formula & symmetry & functional & formation enthalpy [eV atom⁻¹] \\
\hline
SnTi3 & Fm-3m & DFT (PBE) & -0.16 \\